Calculated properties

We ran r²SCAN on La3ONS2 in C2/m (at 300 K) and found that its lattice thermal conductivity (a) is 4.6 W/(m K), its lattice thermal conductivity (b) is 7.1 W/(m K) and its lattice thermal conductivity (c) is 3.0 W/(m K).